With r2SCANh, we obtain for Ti8O13 [R-3] (remark: without LO-TO splitting) a highest-frequency Γ mode without LO–TO splitting of 752 cm-1.
Calculations on SrZn2O3 [Cmc2_1] with PBE0 (remark: without LO-TO splitting) yield a highest-frequency Γ mode without LO–TO splitting of 571 cm-1.